First-principles data

Q: What does HISS give for the Ru12W (001) surface [Im-3] (7.1 Å film)?
A: The work function is 4.88 eV.